Relaxed structures from a DFT study of interstitial F at the coincidence interface of tetragonal MoSi2(110) with N-terminated wurtzite AlN(000-1)

They can include metastable forms and reference structures, such as a clean host or a free molecule. Learned potentials proposed many of the starting structures, and made any amorphous part.

A slab (Al36FMo27N36Si54, net moment 5.7 μB), relaxed in r2SCAN with the first 30 atoms held:
154
Lattice="9.0347 0 0 4.4959 7.8367 0 0 0 37.78" pbc="T T F"
N 1.298 1.207 13.974
N 8.833 3.816 14.021
N 7.306 6.453 14.024
N 4.281 1.218 14.091
N 7.326 1.229 14.098
N 2.79 3.796 14.084
N 5.795 3.817 14.109
N 4.314 6.432 14.093
N 10.301 6.428 14.138
Al 2.757 0.34 14.695
Al 8.858 0.356 14.735
Al 10.304 2.911 14.682
Al 5.811 0.359 14.801
Al 4.296 2.95 14.805
Al 7.338 2.995 14.759
Al 8.756 5.531 14.757
Al 5.85 5.563 14.759
Al 11.84 5.551 14.793
Si 12.154 7.495 17.202
Mo 0.936 0.997 17.265
Si 7.702 2.291 17.278
Si 9.954 3.616 17.256
Mo 7.682 4.904 17.3
Si 5.426 6.222 17.276
Si 9.951 6.218 17.268
Si 7.698 7.517 17.259
Mo 5.437 1.001 17.413
Si 3.211 2.314 17.371
Si 5.39 3.575 17.36
Mo 3.178 4.898 17.41
N 5.815 0.337 6.499
N 10.325 2.952 6.505
N 5.798 5.563 6.502
N 4.301 2.95 6.748
N 7.311 2.95 6.75
N 11.822 5.565 6.749
N 2.804 0.339 6.754
N 8.823 0.337 6.755
N 8.813 5.565 6.752
Al 4.383 1.169 7.102
Al 7.246 1.169 7.107
Al 1.295 1.293 7.095
Al 2.726 3.784 7.099
Al 8.888 3.782 7.097
Al 5.806 3.906 7.101
Al 4.364 6.392 7.106
Al 7.233 6.392 7.099
Al 10.318 6.52 7.108
N 1.294 1.206 9.038
N 4.314 1.214 9.042
N 7.317 1.212 9.046
N 2.803 3.83 9.041
N 5.807 3.82 9.04
N 8.812 3.826 9.038
N 4.29 6.432 9.046
N 7.308 6.433 9.039
N 10.322 6.437 9.047
Al 2.809 0.339 9.621
Al 8.819 0.335 9.634
Al 4.303 2.952 9.643
Al 7.31 2.951 9.641
Al 10.327 2.956 9.615
Al 5.799 5.561 9.637
Al 8.817 5.567 9.637
Al 5.815 0.338 9.658
Al 11.822 5.565 9.658
N 2.812 0.34 11.526
N 8.813 0.332 11.546
N 10.33 2.957 11.522
N 8.819 5.568 11.546
N 5.814 0.336 11.581
N 4.303 2.951 11.559
N 7.306 2.951 11.557
N 5.797 5.557 11.553
N 11.819 5.565 11.582
Al 1.296 1.209 12.087
Al 8.822 3.825 12.129
Al 7.309 6.438 12.132
Al 4.303 1.213 12.171
Al 7.32 1.215 12.183
Al 2.796 3.818 12.166
Al 5.803 3.821 12.177
Al 4.298 6.434 12.18
Al 10.311 6.432 12.21
Si 4.323 0.34 19.538
Si 8.851 0.348 19.479
Si 2.034 1.633 19.532
Si 6.562 1.638 19.538
Mo 8.826 2.95 19.544
Si 6.575 4.263 19.535
Si 11.087 4.262 19.536
Si 4.292 5.558 19.536
Si 8.802 5.553 19.501
Mo 6.556 6.869 19.544
Mo 4.304 2.948 19.615
Mo 11.077 6.871 19.569
Mo 0.922 0.99 21.812
Mo 5.442 0.99 21.831
Si 3.187 2.3 21.811
Si 7.711 2.302 21.796
Si 5.43 3.601 21.816
Si 9.939 3.598 21.798
Mo 3.174 4.912 21.829
Mo 7.695 4.91 21.817
Si 5.443 6.225 21.799
Si 9.958 6.223 21.794
Si 7.671 7.512 21.804
Si 12.189 7.515 21.791
Si 4.326 0.343 24.077
Si 8.841 0.339 24.058
Si 2.04 1.632 24.061
Si 6.557 1.635 24.066
Mo 8.828 2.946 24.078
Mo 4.309 2.955 24.079
Si 6.585 4.269 24.075
Si 11.089 4.264 24.058
Si 4.292 5.561 24.066
Si 8.809 5.559 24.068
Mo 6.557 6.871 24.082
Mo 11.071 6.866 24.083
Mo 0.927 0.974 26.338
Mo 5.436 0.997 26.341
Si 3.185 2.3 26.304
Si 7.703 2.293 26.322
Si 5.439 3.606 26.308
Si 9.938 3.596 26.324
Mo 3.18 4.907 26.343
Mo 7.69 4.918 26.342
Si 12.191 7.521 26.327
Si 5.452 6.218 26.353
Si 9.943 6.223 26.361
Si 7.676 7.508 26.384
Si 2.079 1.643 28.519
Mo 8.847 2.946 28.515
Mo 4.282 2.961 28.532
Si 4.302 5.5 28.543
Mo 11.072 6.901 28.541
Si 8.839 0.385 28.598
Si 6.507 1.715 28.615
Si 6.652 4.194 28.574
Si 10.996 4.331 28.552
Si 4.37 0.267 28.666
Mo 6.554 6.836 28.659
Si 8.81 5.576 28.787
Si 3.548 1.357 30.648
Si 5.561 4.719 30.621
Si 7.477 1.129 30.677
Mo 1.018 1.377 30.721
Mo 3.182 3.795 30.668
Mo 4.111 6.725 30.675
Si 9.658 3.82 30.802
Si 10.822 5.934 30.867
Si 6.582 7.028 31.208
F 7.626 6.48 32.306

A slab (Al36FMo27N36Si54, net moment 5.1 μB), relaxed in r2SCAN with the first 30 atoms held:
154
Lattice="9.0347 0 0 4.4959 7.8367 0 0 0 37.78" pbc="T T F"
N 1.298 1.207 13.974
N 8.833 3.816 14.021
N 7.306 6.453 14.024
N 4.281 1.218 14.091
N 7.326 1.229 14.098
N 2.79 3.796 14.084
N 5.795 3.817 14.109
N 4.314 6.432 14.093
N 10.301 6.428 14.138
Al 2.757 0.34 14.695
Al 8.858 0.356 14.735
Al 10.304 2.911 14.682
Al 5.811 0.359 14.801
Al 4.296 2.95 14.805
Al 7.338 2.995 14.759
Al 8.756 5.531 14.757
Al 5.85 5.563 14.759
Al 11.84 5.551 14.793
Si 12.154 7.495 17.202
Mo 0.936 0.997 17.265
Si 7.702 2.291 17.278
Si 9.954 3.616 17.256
Mo 7.682 4.904 17.3
Si 5.426 6.222 17.276
Si 9.951 6.218 17.268
Si 7.698 7.517 17.259
Mo 5.437 1.001 17.413
Si 3.211 2.314 17.371
Si 5.39 3.575 17.36
Mo 3.178 4.898 17.41
F 5.821 0.329 5.152
N 2.803 0.342 6.518
N 7.315 2.949 6.515
N 11.821 5.564 6.515
N 5.815 0.338 6.62
N 4.304 2.951 6.747
N 5.799 5.563 6.744
N 8.82 0.336 6.754
N 10.325 2.953 6.756
N 8.814 5.569 6.75
Al 1.363 1.17 7.098
Al 4.237 1.173 7.106
Al 7.321 1.295 7.112
Al 5.879 3.784 7.099
Al 8.747 3.786 7.102
Al 2.798 3.906 7.106
Al 4.223 6.39 7.106
Al 10.39 6.391 7.117
Al 7.303 6.517 7.093
N 1.289 1.212 9.041
N 4.329 1.208 9.031
N 7.305 1.203 9.037
N 2.801 3.823 9.046
N 5.803 3.825 9.039
N 8.82 3.828 9.043
N 4.295 6.434 9.046
N 7.306 6.427 9.036
N 10.321 6.45 9.04
Al 2.81 0.339 9.609
Al 8.816 0.336 9.634
Al 4.305 2.948 9.642
Al 7.31 2.95 9.633
Al 10.327 2.956 9.625
Al 5.799 5.561 9.641
Al 8.819 5.569 9.637
Al 5.815 0.338 9.679
Al 11.822 5.566 9.652
N 2.813 0.34 11.518
N 8.811 0.333 11.545
N 10.33 2.957 11.528
N 8.82 5.57 11.545
N 5.814 0.336 11.59
N 4.304 2.949 11.558
N 7.306 2.95 11.551
N 5.798 5.557 11.557
N 11.819 5.566 11.577
Al 1.296 1.208 12.087
Al 8.822 3.825 12.129
Al 7.309 6.439 12.132
Al 4.301 1.213 12.174
Al 7.322 1.216 12.186
Al 2.796 3.818 12.166
Al 5.803 3.82 12.177
Al 4.298 6.434 12.179
Al 10.312 6.431 12.213
Si 4.323 0.34 19.538
Si 8.851 0.348 19.479
Si 2.034 1.633 19.532
Si 6.562 1.638 19.538
Mo 8.826 2.95 19.544
Si 6.575 4.263 19.535
Si 11.087 4.262 19.536
Si 4.292 5.558 19.536
Si 8.802 5.553 19.501
Mo 6.556 6.869 19.544
Mo 4.304 2.948 19.615
Mo 11.077 6.871 19.569
Mo 0.922 0.99 21.811
Mo 5.442 0.991 21.831
Si 3.186 2.3 21.811
Si 7.711 2.303 21.796
Si 5.43 3.601 21.816
Si 9.939 3.598 21.798
Mo 3.174 4.912 21.829
Mo 7.694 4.911 21.818
Si 5.442 6.225 21.8
Si 9.958 6.223 21.794
Si 7.671 7.512 21.803
Si 12.189 7.515 21.791
Si 4.324 0.343 24.076
Si 8.84 0.339 24.057
Si 2.039 1.633 24.058
Si 6.558 1.637 24.066
Mo 8.829 2.945 24.078
Mo 4.307 2.955 24.078
Si 6.584 4.27 24.072
Si 11.089 4.264 24.06
Si 4.292 5.561 24.07
Si 8.809 5.56 24.071
Mo 6.554 6.873 24.085
Mo 11.072 6.866 24.082
Mo 0.923 0.975 26.341
Mo 5.438 0.993 26.336
Si 3.183 2.297 26.302
Si 7.702 2.299 26.324
Si 5.441 3.608 26.305
Si 9.939 3.596 26.328
Mo 3.182 4.908 26.348
Mo 7.689 4.916 26.336
Si 12.192 7.52 26.322
Si 5.454 6.216 26.362
Si 9.947 6.22 26.359
Si 7.672 7.508 26.385
Si 2.062 1.656 28.529
Mo 4.273 2.95 28.523
Mo 8.842 2.963 28.525
Mo 11.081 6.909 28.538
Si 4.379 0.256 28.648
Si 8.838 0.399 28.584
Si 6.503 1.733 28.597
Si 6.64 4.215 28.606
Si 11.013 4.328 28.574
Si 4.331 5.457 28.564
Si 8.818 5.569 28.732
Mo 6.558 6.836 28.666
Si 7.497 1.202 30.65
Si 3.537 1.274 30.62
Mo 4.07 6.729 30.614
Mo 1.003 1.333 30.727
Mo 3.29 3.778 30.669
Si 9.704 3.786 30.827
Si 5.72 4.837 30.771
Si 10.805 5.875 30.842
Si 6.582 6.98 31.286

A slab (Al36FMo27N36Si54, net moment 7.1 μB), relaxed in r2SCAN with the first 30 atoms held:
154
Lattice="9.0347 0 0 4.4959 7.8367 0 0 0 37.78" pbc="T T F"
N 1.298 1.207 13.974
N 8.833 3.816 14.021
N 7.306 6.453 14.024
N 4.281 1.218 14.091
N 7.326 1.229 14.098
N 2.79 3.796 14.084
N 5.795 3.817 14.109
N 4.314 6.432 14.093
N 10.301 6.428 14.138
Al 2.757 0.34 14.695
Al 8.858 0.356 14.735
Al 10.304 2.911 14.682
Al 5.811 0.359 14.801
Al 4.296 2.95 14.805
Al 7.338 2.995 14.759
Al 8.756 5.531 14.757
Al 5.85 5.563 14.759
Al 11.84 5.551 14.793
Si 12.154 7.495 17.202
Mo 0.936 0.997 17.265
Si 7.702 2.291 17.278
Si 9.954 3.616 17.256
Mo 7.682 4.904 17.3
Si 5.426 6.222 17.276
Si 9.951 6.218 17.268
Si 7.698 7.517 17.259
Mo 5.437 1.001 17.413
Si 3.211 2.314 17.371
Si 5.39 3.575 17.36
Mo 3.178 4.898 17.41
F 1.294 1.218 4.125
Al 1.297 1.195 5.779
N 2.774 0.365 6.544
N 10.327 2.885 6.547
N 5.799 5.569 6.547
N 5.818 0.325 6.562
N 8.861 0.366 6.551
N 4.311 2.939 6.742
N 7.306 2.938 6.744
N 8.808 5.547 6.755
N 11.831 5.547 6.754
Al 4.335 1.156 7.093
Al 7.299 1.156 7.1
Al 5.807 3.899 7.108
Al 4.367 6.446 7.098
Al 7.234 6.445 7.089
Al 10.32 6.492 7.133
Al 2.761 3.765 7.155
Al 8.857 3.764 7.151
N 4.314 1.213 9.026
N 7.318 1.211 9.032
N 5.807 3.819 9.045
N 8.819 3.824 9.049
N 4.285 6.436 9.032
N 7.314 6.437 9.024
N 2.798 3.828 9.052
N 10.323 6.43 9.059
N 1.294 1.212 9.166
Al 2.816 0.338 9.61
Al 5.815 0.341 9.646
Al 8.812 0.334 9.625
Al 4.307 2.943 9.647
Al 7.308 2.942 9.645
Al 10.328 2.955 9.638
Al 5.8 5.569 9.624
Al 8.812 5.571 9.644
Al 11.828 5.57 9.666
N 2.819 0.337 11.528
N 8.806 0.328 11.55
N 10.33 2.966 11.54
N 5.798 5.559 11.546
N 8.817 5.568 11.547
N 5.814 0.337 11.574
N 4.303 2.951 11.558
N 7.307 2.95 11.556
N 11.822 5.565 11.583
Al 1.296 1.207 12.073
Al 8.819 3.826 12.136
Al 7.307 6.439 12.133
Al 4.305 1.212 12.173
Al 7.319 1.213 12.184
Al 2.799 3.82 12.173
Al 5.803 3.823 12.174
Al 4.3 6.434 12.181
Al 10.311 6.434 12.208
Si 4.322 0.341 19.538
Si 8.851 0.349 19.479
Si 2.034 1.634 19.532
Si 6.562 1.639 19.538
Mo 8.826 2.95 19.544
Si 6.575 4.264 19.535
Si 11.087 4.262 19.536
Si 4.292 5.558 19.536
Si 8.802 5.554 19.501
Mo 6.556 6.869 19.544
Mo 4.304 2.948 19.615
Mo 11.077 6.871 19.568
Mo 0.922 0.991 21.811
Mo 5.442 0.991 21.831
Si 3.186 2.301 21.811
Si 7.71 2.304 21.796
Si 5.429 3.602 21.816
Si 9.939 3.599 21.798
Mo 3.174 4.913 21.829
Mo 7.694 4.911 21.818
Si 5.442 6.226 21.8
Si 9.957 6.224 21.794
Si 7.671 7.513 21.804
Si 12.188 7.516 21.791
Si 4.324 0.344 24.076
Si 8.84 0.34 24.057
Si 2.039 1.634 24.058
Si 6.557 1.637 24.066
Mo 8.829 2.946 24.078
Mo 4.307 2.956 24.078
Si 6.583 4.271 24.073
Si 11.089 4.265 24.06
Si 4.291 5.562 24.07
Si 8.808 5.561 24.071
Mo 6.554 6.874 24.085
Mo 11.071 6.866 24.081
Mo 0.922 0.975 26.341
Mo 5.437 0.994 26.335
Si 3.182 2.298 26.302
Si 7.701 2.3 26.323
Si 5.441 3.609 26.305
Si 9.938 3.597 26.327
Mo 3.182 4.909 26.348
Mo 7.689 4.917 26.337
Si 12.192 7.521 26.321
Si 5.454 6.217 26.363
Si 9.946 6.221 26.358
Si 7.672 7.509 26.385
Si 2.06 1.658 28.529
Mo 4.272 2.951 28.523
Mo 8.842 2.965 28.525
Mo 11.08 6.91 28.538
Si 4.379 0.257 28.647
Si 8.837 0.4 28.584
Si 6.502 1.734 28.597
Si 6.64 4.216 28.607
Si 11.013 4.329 28.574
Si 4.332 5.458 28.564
Si 8.817 5.569 28.732
Mo 6.558 6.837 28.667
Si 7.497 1.205 30.649
Si 3.535 1.273 30.619
Mo 4.07 6.731 30.614
Mo 1.002 1.334 30.727
Mo 3.29 3.778 30.669
Si 9.703 3.786 30.828
Si 5.72 4.838 30.772
Si 10.806 5.873 30.84
Si 6.581 6.98 31.287
